DFT results

| formula | space group | method | result |
|---|---|---|---|
| ScPt2Ga | Cmcm | r2SCAN meta-GGA | plasma energy ħω_p 4.22 eV; Fermi-surface rms average of v_F 4.86 ×10⁵ m/s; λ × ρ_0 14.8 ×10⁻¹⁶ Ω m²; smallest principal plasma frequency 3.26 eV; maximum plasma energy ħω_p 4.85 eV; ρ × λ (best axis) 11.1 ×10⁻¹⁶ Ω m² |
| BaSrNi4Si2 | P-6m2 | r2SCAN meta-GGA | plasma energy ħω_p 5.14 eV; Fermi-surface rms average of v_F 5.61 ×10⁵ m/s; λ × ρ_0 11.3 ×10⁻¹⁶ Ω m²; smallest principal plasma frequency 0.72 eV; maximum plasma energy ħω_p 6.28 eV; ρ × λ (best axis) 7.62 ×10⁻¹⁶ Ω m² |
| Sc2CuIn3 | Pmm2 | r2SCAN meta-GGA | plasma energy ħω_p 3.97 eV; Fermi-surface rms average of v_F 4.74 ×10⁵ m/s; λ × ρ_0 16.1 ×10⁻¹⁶ Ω m²; smallest principal plasma frequency 3.50 eV; maximum plasma energy ħω_p 4.75 eV; ρ × λ (best axis) 11.7 ×10⁻¹⁶ Ω m² |
| vanadium disulfide (VS2) | R-3m | r²SCAN+rVV10 | plasma energy ħω_p 0.66 eV; Fermi-surface rms average of v_F 1.76 ×10⁵ m/s; λ × ρ_0 263 ×10⁻¹⁶ Ω m²; smallest principal plasma frequency 0.32 eV; maximum plasma energy ħω_p 0.77 eV; ρ × λ (best axis) 195 ×10⁻¹⁶ Ω m² |
| Fr2KZnF6 | Fm-3m | r2SCAN meta-GGA | plasma energy ħω_p 0.78 eV; Fermi-surface rms average of v_F 0.64 ×10⁵ m/s; λ × ρ_0 55.1 ×10⁻¹⁶ Ω m²; transport spin polarization -100 % |
| Ti5In6 | Immm | r2SCAN meta-GGA | plasma energy ħω_p 1.76 eV; Fermi-surface rms average of v_F 2.25 ×10⁵ m/s; λ × ρ_0 39.4 ×10⁻¹⁶ Ω m²; smallest principal plasma frequency 1.41 eV; maximum plasma energy ħω_p 2.18 eV; ρ × λ (best axis) 25.4 ×10⁻¹⁶ Ω m² |
| Ba2In3Sn | Cm | r2SCAN meta-GGA | plasma energy ħω_p 2.29 eV; Fermi-surface rms average of v_F 4.23 ×10⁵ m/s; λ × ρ_0 41.3 ×10⁻¹⁶ Ω m²; smallest principal plasma frequency 1.85 eV; maximum plasma energy ħω_p 2.59 eV; ρ × λ (best axis) 33.3 ×10⁻¹⁶ Ω m² |
| Ti2TaW2Mo4 | C2/m | r2SCAN meta-GGA | plasma energy ħω_p 5.66 eV; Fermi-surface rms average of v_F 5.22 ×10⁵ m/s; λ × ρ_0 8.50 ×10⁻¹⁶ Ω m²; smallest principal plasma frequency 4.65 eV; maximum plasma energy ħω_p 6.40 eV; ρ × λ (best axis) 6.79 ×10⁻¹⁶ Ω m² |
| PdAgSn | P4/nmm | r2SCAN meta-GGA | plasma energy ħω_p 6.88 eV; Fermi-surface rms average of v_F 9.78 ×10⁵ m/s; λ × ρ_0 10.6 ×10⁻¹⁶ Ω m²; smallest principal plasma frequency 6.24 eV; maximum plasma energy ħω_p 7.18 eV; ρ × λ (best axis) 9.83 ×10⁻¹⁶ Ω m² |
| LaRu2AlC | Cmcm | r2SCAN meta-GGA | plasma energy ħω_p 3.47 eV; Fermi-surface rms average of v_F 3.13 ×10⁵ m/s; λ × ρ_0 13.4 ×10⁻¹⁶ Ω m²; smallest principal plasma frequency 2.39 eV; maximum plasma energy ħω_p 4.32 eV; ρ × λ (best axis) 8.67 ×10⁻¹⁶ Ω m² |
| TmCo2Si2 | I4/mmm | r2SCAN meta-GGA | plasma energy ħω_p 4.08 eV; Fermi-surface rms average of v_F 4.75 ×10⁵ m/s; λ × ρ_0 15.0 ×10⁻¹⁶ Ω m²; smallest principal plasma frequency 3.50 eV; maximum plasma energy ħω_p 5.04 eV; ρ × λ (best axis) 10.9 ×10⁻¹⁶ Ω m² |
| AgAuSe2 | C2/m | r2SCAN meta-GGA | plasma energy ħω_p 1.71 eV; Fermi-surface rms average of v_F 4.28 ×10⁵ m/s; λ × ρ_0 79.5 ×10⁻¹⁶ Ω m²; smallest principal plasma frequency 0.95 eV; maximum plasma energy ħω_p 2.06 eV; ρ × λ (best axis) 58.2 ×10⁻¹⁶ Ω m² |
| Au6Ga2Al | P-62m | r2SCAN meta-GGA | plasma energy ħω_p 6.82 eV; Fermi-surface rms average of v_F 10.5 ×10⁵ m/s; λ × ρ_0 11.8 ×10⁻¹⁶ Ω m²; smallest principal plasma frequency 6.57 eV; maximum plasma energy ħω_p 7.29 eV; ρ × λ (best axis) 10.8 ×10⁻¹⁶ Ω m² |
| Zr3ZnC | Cmcm | r2SCAN meta-GGA | plasma energy ħω_p 3.10 eV; Fermi-surface rms average of v_F 3.23 ×10⁵ m/s; λ × ρ_0 18.1 ×10⁻¹⁶ Ω m²; smallest principal plasma frequency 2.13 eV; maximum plasma energy ħω_p 4.36 eV; ρ × λ (best axis) 10.4 ×10⁻¹⁶ Ω m² |
| Sc2Pd3Sn2 | R3m | r2SCAN meta-GGA | plasma energy ħω_p 3.64 eV; Fermi-surface rms average of v_F 3.81 ×10⁵ m/s; λ × ρ_0 15.2 ×10⁻¹⁶ Ω m²; smallest principal plasma frequency 3.43 eV; maximum plasma energy ħω_p 3.74 eV; ρ × λ (best axis) 14.5 ×10⁻¹⁶ Ω m² |
| CuAl3 | Pnma | r2SCAN meta-GGA | plasma energy ħω_p 6.01 eV; Fermi-surface rms average of v_F 8.61 ×10⁵ m/s; λ × ρ_0 12.6 ×10⁻¹⁶ Ω m²; smallest principal plasma frequency 5.03 eV; maximum plasma energy ħω_p 6.54 eV; ρ × λ (best axis) 11.1 ×10⁻¹⁶ Ω m² |
| FeNi3 | Pmmn | r2SCAN meta-GGA | plasma energy ħω_p 5.94 eV; Fermi-surface rms average of v_F 4.50 ×10⁵ m/s; λ × ρ_0 9.30 ×10⁻¹⁶ Ω m²; smallest principal plasma frequency 5.79 eV; maximum plasma energy ħω_p 6.11 eV; ρ × λ (best axis) 9.00 ×10⁻¹⁶ Ω m² |
| Ti3Ir2Ga3 | P-62m | r2SCAN meta-GGA | plasma energy ħω_p 2.12 eV; Fermi-surface rms average of v_F 3.25 ×10⁵ m/s; λ × ρ_0 37.5 ×10⁻¹⁶ Ω m²; smallest principal plasma frequency 1.68 eV; maximum plasma energy ħω_p 2.79 eV; ρ × λ (best axis) 24.1 ×10⁻¹⁶ Ω m² |
| ZrVRu | Imma | r2SCAN meta-GGA | plasma energy ħω_p 3.97 eV; Fermi-surface rms average of v_F 3.62 ×10⁵ m/s; λ × ρ_0 11.6 ×10⁻¹⁶ Ω m²; smallest principal plasma frequency 3.72 eV; maximum plasma energy ħω_p 4.34 eV; ρ × λ (best axis) 10.1 ×10⁻¹⁶ Ω m² |
| V2Mn | Cmcm | r2SCAN meta-GGA | plasma energy ħω_p 4.77 eV; Fermi-surface rms average of v_F 4.64 ×10⁵ m/s; λ × ρ_0 10.8 ×10⁻¹⁶ Ω m²; smallest principal plasma frequency 3.54 eV; maximum plasma energy ħω_p 5.37 eV; ρ × λ (best axis) 8.47 ×10⁻¹⁶ Ω m² |
| Ni2Rh | C2/c | r2SCAN meta-GGA | plasma energy ħω_p 5.31 eV; Fermi-surface rms average of v_F 3.89 ×10⁵ m/s; λ × ρ_0 8.09 ×10⁻¹⁶ Ω m²; smallest principal plasma frequency 5.04 eV; maximum plasma energy ħω_p 5.58 eV; ρ × λ (best axis) 6.72 ×10⁻¹⁶ Ω m² |
| Cr23C6-type Ni21Al2B6 | - | r2SCAN meta-GGA | plasma energy ħω_p 2.82 eV; Fermi-surface rms average of v_F 2.38 ×10⁵ m/s; λ × ρ_0 17.4 ×10⁻¹⁶ Ω m²; transport spin polarization 10 % |
| NiPd3Cu12 | P4/mmm | r2SCAN meta-GGA | plasma energy ħω_p 6.51 eV; Fermi-surface rms average of v_F 7.01 ×10⁵ m/s; λ × ρ_0 8.72 ×10⁻¹⁶ Ω m²; smallest principal plasma frequency 6.46 eV; maximum plasma energy ħω_p 6.54 eV; ρ × λ (best axis) 8.70 ×10⁻¹⁶ Ω m² |
| LaFeNiSi2 | I-4m2 | r2SCAN meta-GGA | plasma energy ħω_p 2.46 eV; Fermi-surface rms average of v_F 2.25 ×10⁵ m/s; λ × ρ_0 19.5 ×10⁻¹⁶ Ω m²; smallest principal plasma frequency 2.24 eV; maximum plasma energy ħω_p 2.56 eV; ρ × λ (best axis) 18.0 ×10⁻¹⁶ Ω m² |